interstitial Sn atom in porous organosilicate glass (SiCOH) with two methyls per three Si atoms, net charge 0, mean of per-cell minimum-energy sites by r²SCAN (remark: this method missed its lab check; the glass is a bond-switching model) → distance from Sn to its nearest atom 1.78 Å